| crystal | space group | system | theory | result | experimental value |
|---|---|---|---|---|---|
| CsCl-type CaPd | - | neutral nitrogen at an interstitial site (N_i), 32-atom cell | WC | mean density of states in a window of roughly ±0.4 eV centred on EF 0.369 states/eV per atom | - |
| magnesium orthovanadate (Mg3V2O8) | Cmce | copper-for-vanadium substitution (Cu_V), 1 in 4 | HSE06 | calculated largest spacing between adjacent energy levels near the Fermi level 2.241 eV; calculated E_gap (HOMO-LUMO) 2.241 eV; net magnetic moment of the simulation cell (spin only) 4 μB; maximum local spin moment 0.979 μB | undoped Mg3V2O8 (Cmce): optical gap 3.85 eV (fundamental absorption boundary, optical absorption) |
| LaZnGa3(001) | P2_1/m | 11.4 Å film | HISS | mean density of states in a window of roughly ±0.2 eV centred on EF 0.308 states/eV per atom | - |
| Zr3C2 | R-3m | neutral carbon vacancy (VC), 35-atom cell | rev-vdW-DF2 | mean density of states in a window of roughly ±0.4 eV centred on EF 0.606 states/eV per atom | - |
| Ag2SnTe3(100) | Cmc2_1 | 20.2 Å film | PBEsol | electron affinity 4.42 eV | - |
| Cd2ZnSeTe2 | Cmc21 | (010) surface, 11.4 Å film | HSE06 | calculated energy band gap 2.11 eV | - |
| MgNbPd6 | P4/mmm | neutral antisite magnesium on the niobium sublattice (MgNb), 32-atom cell | r2SCAN+SOC | mean density of states in a window of roughly ±0.4 eV centred on EF 0.655 states/eV per atom | - |
| CaAgF3(11-20) | R3c | 5.9 Å film | HISS | ionization potential 7.60 eV | - |
| D019 Ni3In | - | - | r2SCAN | density 9.495 g cm⁻³; mean nearest-neighbour (NN) spacing 2.520 Å; cell parameter a 5.297 Å; lattice parameter c 4.188 Å; average distance from Ni to its 12 nearest neighbors 2.612 Å | a = 5.32 Å (Ni3Sn type) |
| AgZn2GaSe4 | Pm | sulfur-for-selenium substitution (SSe) (next to 1 Ga and 3 Zn), 1 in 16 | HISS | calculated largest spacing between adjacent energy levels near the Fermi level 0.938 eV; calculated E_gap (HOMO-LUMO) 0.938 eV | - |
| Zr4Ru(110) | I4/m | 11.0 Å film | PBEsol | surface energy σ 1.70 J m-2 | - |
| Hf2NiSi2(100) | P4/mbm | 12.3 Å film | r2SCAN | vacuum work function 3.68 eV | - |
| Sn2ReWS6Se2 | Cm | - | BEEF-vdW | mean density of states in a window of roughly ±0.4 eV centred on EF 0.353 states/eV per atom; ΔH_mix relative to SnWS3Se (C2/m) and SnReS3Se (C2/m) 0.410 meV/atom | - |
| InCdTiCl6 | P312 | (11-20) surface, 6.6 Å film | HSE06 | mean nearest-neighbour (NN) spacing 2.418 Å; slab thickness d between the centres of the outermost atoms 5.369 Å; minimum nearest-neighbour distance 2.217 Å | - |
| V3Se4 | P63/m | (0001) surface, 8.3 Å film | r2SCAN | mean nearest-neighbour (NN) spacing 2.473 Å; slab thickness d between the centres of the outermost atoms 8.230 Å; minimum nearest-neighbour distance 2.425 Å | - |
| Au7CuAl2 | I4/mmm | neutral Cu-on-Au antisite (11-fold site), 30-atom cell | r2SCAN | mean density of states in a window of roughly ±0.4 eV centred on EF 0.299 states/eV per atom | - |